{"formula": "underdense amorphous InGaZnO4 of density 5.53 g/cm³", "case": "O atom (bonded to 2 Ga and 1 Zn; 2.86 Å from the defect) at an O vacancy holding one H (charge +1; as H on metal; the missing O was bonded to 1 Ga and 2 Zn; nearest metals Ga at 1.7 Å, Zn at 1.8 Å, Zn at 2.4 Å, Zn at 3.3 Å and Zn at 3.4 Å)", "xc": "r²SCAN", "remark": "not checked against measurements; a learned potential made the glass; without the cell's charged background, about 0.2 eV higher per unit of positive charge; with the core hole its sign may differ", "initial-state O 1s binding-energy shift (relative to its element's mean in the defect-free film) [eV]": 0.58, "initial-state O 1s binding-energy shift (relative to the same atom without the defect) [eV]": 0.15}